Calculated properties

| crystal | space group | method | calculated E_gap [eV] |
|---|---|---|---|
| K2NbO3(OH) | Cm | DFT-PBEsol | 1.9 |